With r²SCAN+D4, we obtain for As4S4·2H2O (space group P1) a mass per unit volume of 2.95 g/cm^3.

With DFT (r2SCAN), we obtain for LaVGe (space group I4/mmm) a mass per unit volume of 6.19 g/cm^3, a cohesion energy of 4.75 eV/atom and a DOS at the Fermi level of 0.306 per eV per atom.

With DFT (r2SCAN), we obtain for LaNi6P2 (space group Cmcm, No. 63) a mass per unit volume of 7.49 g/cm^3, an E_compound − E_competing phases of 105 meV/atom, a cohesion energy of 4.83 eV/atom and a DOS at the Fermi level of 0.67 per eV per atom.

Calculations on InAlSiSe4 (space group I-4) with DFT (r2SCAN) yield a mass per unit volume of 4.00 g/cm^3, an E_compound − E_competing phases of 60 meV/atom and a cohesion energy of 3.65 eV/atom.